Computed values

HgCdTe₂(001) [zincblende (100)]/CaS(100) junction | r2SCAN+rVV10 with HSE06 band edges | VBM of HgCdTe₂ relative to CaS 0.854 eV | CBM of HgCdTe₂ relative to CaS -2.11 eV
Pnna GeAsSe(001) on Fm-3m LiCl(100) | r2SCAN+rVV10 with HSE06 band edges | VBM of GeAsSe relative to LiCl 1.67 eV | CBM of GeAsSe relative to LiCl -3.94 eV
ThSe₂(101)/As₂Se₃(010) junction | r2SCAN+rVV10 with HSE06 band edges | VBM of ThSe₂ relative to As₂Se₃ -0.668 eV | CBM of ThSe₂ relative to As₂Se₃ -1.58 eV
AlInP₂(100) [zincblende (110)]/AlF₃(101̄4) junction | r2SCAN+rVV10 with HSE06 band edges | VBM of AlInP₂ relative to AlF₃ 6.63 eV | CBM of AlInP₂ relative to AlF₃ -1.93 eV